{"formula": "Rb₂AgInBrCl₅", "sg": "I4mm, tetragonal", "xc": "PBEsol", "remark": "doubtful: the cell and its end members may not have kept one structure", "energy of mixing ΔE_mix (reference states: Rb₂AgInBr₆ and Rb₂AgInCl₆, both in space group Fm-3m) [meV per atom]": 2.745}